First-principles data

When Tl2S (P31m, no. 157) is calculated with r2SCAN, the compression modulus is 15 GPa.

We ran r2SCAN+rVV10 on Ti3Cu2CdGa6 (P4/mmm, no. 123) and found that its density is 7.46 g/cm³, its ΔE vs. competing phases is 39 meV per atom, its cohesive energy per atom is 3.91 eV/atom and its N(EF) is 0.37 per eV per atom.

When NaLiMgSnSe4(101) (P2_1, no. 4) is calculated with r2SCAN+rVV10, the surface energy γ is 0.4 J/m².

We ran r2SCAN+rVV10 on KGa2RuO6(001) (Cmcm, no. 63) and found that its ionization potential (IP) is 3.8 eV.